| formula | space group | case | functional | remark | result |
|---|---|---|---|---|---|
| Co2 Ni1 Si6 | I4/mmm, #139 | -2.4% biaxial strain in the (001) plane | DFT (LDA) | - | electronic DOS in a window of about ±0.2 eV centered on the Fermi energy 0.261 states/eV per atom |
| La2 S6 W1 | R-3, #148 | - | optB88-vdW | doubtful | electronic DOS in a window of about ±0.2 eV centered on the Fermi energy 0.139 states/eV per atom |
| F7 Fe4 O1 | Pc, #7 | - | PBE+U | - | cell parameter a 5.801 Å; lattice parameter b 4.780 Å; cell parameter along the c axis 10.86 Å; angle β between the conventional lattice vectors a and c 98.10 degrees |
| Cu2 Ge1 O6 Sn1 | R3, #146 | - | DFT-HSE06 | - | calculated E_g 0.0 eV |
| Ag5 Ni4 Sn3 | P3m1, #156 | at 4.5 GPa | PET-OMat-S (machine-learned potential) | - | volume 16 Å3/atom |
| CoNiPCl | P3m1 | - | DFT (LDA) | - | mean magnitude of the group velocity on the Fermi surface 2.348 10⁵ m/s; largest single-site spin moment (m_max) 1.768 μB |
| Al3 N4 Y1 | Pm, #6 | on the lattice of InAl3N4 | DFT-PBE | - | ⟨d_NN⟩ 1.909 Å; mean bond length between the Y site and its 4 nearest neighbours 2.172 Å |
| 4H-germanium | - | started as P63/mmc | DFT-r2SCAN | - | calculated E_g 0.3 eV |
| As1 Ge1 Se1 | - | nanosheet, +2% uniaxial strain in its plane, at right angles to a shortest lattice vector, other dimensions held | HSE06@PBE | - | calculated E_g (direct) 2.437 eV |
| high quartz (silica) | - | +1.5% uniaxial strain along [1-100] | BKS (force field) | - | E_strained − E_unstrained 1.311 meV per atom; uniaxial stress (+ tensile, − compressive) 2.052 GPa |
| Cd1 Mg1 O6 Zn4 | P2/m, #10 | -1.6% biaxial strain in the (001) plane | MACE-MPA-0 (machine-learned potential) | - | E_strained − E_unstrained 4.805 meV per atom; average of the two in-plane principal stresses (tension taken as positive) -4.661 GPa |
| Al1 Ga1 In2 S6 | Cm, #8 | +1% biaxial strain in the (010) plane | DFT-PBEsol | - | longest In–X distance (X = first-shell neighbor) 2.964 Å; lattice strain perpendicular to the (010) planes -0.317 % |